Calculated properties

With r2SCAN+rVV10, we obtain for the (001) facet of Hf$_3$AlN (Cmcm) a surface energy of 2.34 J/m^2.
With r²SCAN, we obtain for the (102) surface of NaZn2GaTe4 (I-42m) a surface energy of 0.25 J/m^2.
With r2SCAN+D4, we obtain for the (110) surface of Cu2SiSe3 (Cc) a surface energy of 0.50 J/m^2.
With r²SCAN, we obtain for the (213) facet of Zn$_5$In$_2$S$_8$ (I$\bar{4}$m2) a surface energy of 0.63 J/m^2.
With r2SCAN+rVV10, we obtain for the (010) facet of CdAlBiTe (Pmn2$_1$) a surface energy of 0.34 J/m^2.
Calculations on the (110) facet of Ca$_2$Y$_2$O$_5$ (Cmce) with r²SCAN yield a surface energy of 1.22 J/m^2.
Calculations on the (001) facet of orthorhombic Ag$_3$Sn with r²SCAN yield a surface energy of 0.68 J/m^2.
Calculations on the (011) facet of BaAu$_2$SnS$_4$ (C222$_1$) with r2SCAN+rVV10 yield a surface energy of 0.38 J/m^2.
Calculations on the (0001) facet of Pd$_{12}$Te (R$\bar{3}$) with PBEsol yield a surface energy of 1.50 J/m^2.
Calculations on the (105) facet of La$_2$O$_2$Te (I4/mmm) with r²SCAN yield a surface energy of 0.76 J/m^2.
With r²SCAN, we obtain for the (101) facet of Nb$_2$Co (I4/mcm) (treated as non-magnetic) a surface energy of 2.73 J/m^2.
With r²SCAN, we obtain for the (10$\bar{1}$0) facet of CaZn$_4$O$_5$ (P3m1) a surface energy of 0.87 J/m^2.